Computed values

compound	symmetry	case	measured	method	result
GaN	P42/mnm	In substituting for Ga, 1 in 16	undoped GaN (wurtzite, P63mc): band gap = 3.5 eV (300 K)	r2SCAN50	calculated max. energy gap near EF 5.838 eV; calculated gap between the highest occupied and lowest unoccupied levels 5.838 eV
PtMn3S8	#166	free-standing 2D crystal, number of layers: 1	-	r2SCAN+rVV10	ionization energy 6.2 eV